ZnPt4Ni2Pd2 (Imm2)
functional: r²SCAN+rVV10
density of states within about 0.2 eV of the Fermi level: 0.689 states/eV per atom
spin polarisation near the Fermi level: -29.61 %
largest spin moment on one atom: 1.031 μB

LiBGeS4 (C2)
functional: PBEsol+D3(BJ)
remark: doubtful
hole mass (harmonic mean over directions): 0.843 m_e

Ag3Au8 (C2/m)
functional: r2SCAN meta-GGA
formation energy: -0.06 eV per atom

MoMg3N3 (Cmcm), -0.8% equibiaxial strain in (001)
functional: r2SCAN meta-GGA
longest distance from Mg to its first shell of neighbours: 2.235 Å
strain normal to the (001) plane: 0.590 %

AlAuV4C2 (P-6m2)
functional: GGA-PBEsol
volume: 11.9 Å³ per atom

CdHgSeTe (P3m1), -1.2% strain applied along the [1-100] axis
functional: r2SCAN meta-GGA
lattice constant a: 4.471 Å
lattice constant c: 14.77 Å
density: 6.685 g/cm³
mean distance to the nearest neighbour: 2.732 Å
shortest distance from Cd to its first shell of neighbours: 2.698 Å
longest distance from Cd to its first shell of neighbours: 2.856 Å

IrLaBa2O6 (C2/m)
functional: r2SCAN meta-GGA
shortest distance from O to its first shell of neighbours: 1.973 Å
longest distance from O to its first shell of neighbours: 1.977 Å

Zr2LaAg3 (P4/mmm)
functional: SevenNet-l3i5 (machine-learned potential)
remark: without LO-TO splitting
highest zone-center phonon: 125 cm⁻¹